Rb4PbBr6 (space group R-3c), In substituting for Pb, 1 in 4
functional: DFT (r2SCAN)
total magnetization of the cell: 1 Bohr magnetons
maximum atom-resolved spin moment: 0.390 Bohr magnetons

orthorhombic antimony(III) sulfide, Ge substitutional on Sb (Ge$_{\mathrm{Sb}}$) (3-fold site), 1 in every 16 substituted
functional: DFT (LDA)
total magnetization of the cell: 1 Bohr magnetons
maximum atom-resolved spin moment: 0.336 Bohr magnetons

HfLa$_2$CaO$_6$ (space group P2$_1$/c, no. 14), Na substitutional on Ca (Na$_{\mathrm{Ca}}$), 1 in every 4 substituted
functional: DFT (PBEsol)
total magnetization of the cell: 0.967 Bohr magnetons
maximum atom-resolved spin moment: 0.064 Bohr magnetons

Pb2SeTe (space group Imma), Sb substituting for Te (site 2 of 2), 12.5% Sb
functional: DFT (PBEsol)
remark: doubtful
total magnetization of the cell: 0.139 Bohr magnetons
maximum atom-resolved spin moment: 0.021 Bohr magnetons

edgarite (FeNb$_3$S$_6$), Cr substitutional on Fe (Cr$_{\mathrm{Fe}}$), 1 in every 4 substituted
functional: hybrid DFT (HSE06)
total magnetization of the cell: 6.172 Bohr magnetons
maximum atom-resolved spin moment: 3.037 Bohr magnetons

LiFeO3 (space group P1), Ru substituting for Fe (site 2 of 2), 1 in 6
functional: DFT (r2SCAN)
remark: not the ground state
total magnetization of the cell: 16 Bohr magnetons
maximum atom-resolved spin moment: 2.268 Bohr magnetons

quadruple perovskite Al$_4$Mn$_3$YO$_{12}$, Pb substitutional on Mn (Pb$_{\mathrm{Mn}}$), 1 in every 6 substituted
functional: WC
remark: not the ground state; doubtful
total magnetization of the cell: 19 Bohr magnetons

InScO$_3$ (space group R3, no. 146), neutral In-site vacancy (V$_{\mathrm{In}}$) (site 2 of 2), 40-atom host supercell
functional: rMS-RPBEl
total magnetization of the cell: 3.001 Bohr magnetons
maximum atom-resolved spin moment: 0.650 Bohr magnetons

V2Pt9Au (space group P4/mmm), neutral Pt vacancy (site 1 of 4), 24-atom cell
functional: v2-sregTM
remark: doubtful
total magnetization of the cell: 1.965 Bohr magnetons

SrYF5 (space group C2/c), Cd substituting for Y, 1 in 4
functional: r2SCAN+rVV10
total magnetization of the cell: 1 Bohr magnetons
maximum atom-resolved spin moment: 0.465 Bohr magnetons

K$_4$Na$_2$AsBi (space group P$\bar{6}$m2, no. 187), S substitutional on As (S$_{\mathrm{As}}$), 1 in every 4 substituted
functional: HSEsol
remark: doubtful
total magnetization of the cell: 1 Bohr magnetons

Cs3AuO (space group P63/mmc), neutral O vacancy, 30-atom cell
functional: TM
remark: doubtful
total magnetization of the cell: 0.159 Bohr magnetons
maximum atom-resolved spin moment: 0.002 Bohr magnetons

NaBH$_3$ (space group P$\bar{1}$, no. 2), neutral B self-interstitial (B$_{\mathrm{i}}$), 60-atom host supercell
functional: r2SCAN+D3(BJ)-ATM
total magnetization of the cell: 1 Bohr magnetons
maximum atom-resolved spin moment: 0.075 Bohr magnetons

Tl$_3$Cs$_2$Br$_5$ (space group C2/m, no. 12), Se substitutional on Br (Se$_{\mathrm{Br}}$) (next to 2 Tl), 1 in every 15 substituted
functional: DFT (r2SCAN)
total magnetization of the cell: 1 Bohr magnetons
maximum atom-resolved spin moment: 0.419 Bohr magnetons

CuRb$_2$Cl$_2$Br$_2$ (space group P2$_1$/c, no. 14), Ga substitutional on Cu (Ga$_{\mathrm{Cu}}$), 1 in every 4 substituted
functional: DFT (r2SCAN)
remark: doubtful
total magnetization of the cell: 2 Bohr magnetons
maximum atom-resolved spin moment: 0.413 Bohr magnetons

Zn8S4Se3Te (space group Pmm2), neutral Zn vacancy (site 4 of 5), 32-atom cell
functional: DFT (LDA)
remark: doubtful
total magnetization of the cell: 0.400 Bohr magnetons
maximum atom-resolved spin moment: 0.137 Bohr magnetons

ordered Sc$_{0.625}$In$_{0.375}$N (space group Fmm2, no. 42), neutral N self-interstitial (N$_{\mathrm{i}}$), 48-atom host supercell
functional: DFT (PBEsol)
total magnetization of the cell: 1 Bohr magnetons
maximum atom-resolved spin moment: 0.185 Bohr magnetons

As5Te7I (space group P1), neutral I-on-Te antisite (site 3 of 7), 26-atom cell
functional: DFT (LDA)
remark: doubtful
total magnetization of the cell: 0.000 Bohr magnetons
maximum atom-resolved spin moment: 0.000 Bohr magnetons

WO3 (space group P63/mcm), neutral W vacancy, 24-atom cell
functional: DFT (PBEsol)
remark: doubtful: the moment doesn't fit the electron count, so bands are partly filled on this k-mesh
total magnetization of the cell: 3.761 Bohr magnetons
maximum atom-resolved spin moment: 0.619 Bohr magnetons

CrMgCs$_2$H$_6$ (space group P$\bar{3}$m1, no. 164), neutral Cs-site vacancy (V$_{\mathrm{Cs}}$), 30-atom host supercell
functional: PBEsol+SOC
total magnetization of the cell: 7 Bohr magnetons
maximum atom-resolved spin moment: 2.242 Bohr magnetons
largest absolute orbital contribution to an atom's magnetic moment: 0.024 Bohr magnetons

Nb$_2$SrBa$_3$O$_9$ (space group P$\bar{3}$m1, no. 164), Re substitutional on Nb (Re$_{\mathrm{Nb}}$), x_Re = 25%
functional: r2SCAN+rVV10
total magnetization of the cell: 2 Bohr magnetons

Ga$_3$NAs$_2$ (space group Pmm2, no. 25), neutral As-site vacancy (V$_{\mathrm{As}}$) (site 1 of 3), 24-atom host supercell
functional: DFT (LDA)
remark: doubtful
total magnetization of the cell: 0.001 Bohr magnetons
maximum atom-resolved spin moment: 0.000 Bohr magnetons

V$_3$Ba$_2$O$_9$ (space group P2$_1$, no. 4), P substitutional on vanadium (P$_{\mathrm{V}}$) (site 1 of 3), 1 in every 6 substituted
functional: DFT (r2SCAN)
total magnetization of the cell: 2 Bohr magnetons

CuSO$_4$ (copper sulphate) (space group P$\bar{4}$2c, no. 112), N substitutional on O (N$_{\mathrm{O}}$), 1 in every 16 substituted
functional: mBEEF
total magnetization of the cell: 3 Bohr magnetons
maximum atom-resolved spin moment: 0.689 Bohr magnetons